First-principles data

Co6Ga5Ge3 [R3m] was studied in r2SCAN meta-GGA, where its density equals 8.58 g/cm3, its ΔE vs. competing phases equals 31 meV per atom, its cohesive energy per atom equals 4.00 eV per atom and its density of states at the Fermi level equals 0.29 per eV per atom.

Within PBE+U, FeSbO4 [Cm] is found to have a largest atomic magnetic moment of 3.91 μ_B, a magnetic polarization J of 0.28 T and a magnetic energy difference ΔE = E_other − EFM (lowest-energy other order) of -96 meV per magnetic atom.

Within TASK, CaLaAlO4 [I4mm] is found to have a computed TASK band gap indirectness (E_dir − Eg) of 0.45 eV.

α-germanium(II) selenide [Pnma] was studied in r2SCAN+rVV10, where its enthalpy of formation equals -0.22 eV per atom. Experiment gives it a formation enthalpy of -50.3 kJ/mol, or -0.261 eV/atom (298.15 K, fluorine combustion calorimetry).